Simulation summary

| compound | system | method | remark | oxygen-17 quadrupolar coupling C_Q [MHz] | electric field gradient asymmetry parameter |
|---|---|---|---|---|---|
| In-Ga-O in the amorphous phase (In:Ga at. ratio 1:2) | O atom (of a hydroxyl; neighbours Ga at 1.92 Å (which has 5 O), In at 2.10 Å (5 O); H at 0.971 Å; 0.97 Å from the defect) at interstitial H (charge +1; as a hydroxyl; nearest metals Ga at 2.4 Å, In at 2.6 Å, Ga at 3.1 Å, Ga at 3.2 Å and In at 3.2 Å) | DFT-r2SCAN | such values missed their lab check; a learned potential made the glass; includes a lasting rearrangement of the glass | 7.86 | 0.51 |